DFT results

Within optB88-vdW//rev-vdW-DF2, the reaction CH3CH(CH)OH* → CH3CH(C)OH* + H* on Co(0001) (remark: not checked against measurements) is found to have a reaction energy (each species adsorbed separately) of -0.36 eV.